First-principles data

LDA predicts that monoclinic ordered Zr0.5Ti0.5Te2 (C2/m) has an average volume per atom of 27.0 Å^3/atom. MACE-MPA-0 (machine-learned potential) gives tetragonal ordered Ba1.5Sr0.5ScNbO6 (P4mm) an average volume per atom of 14.4 Å^3/atom.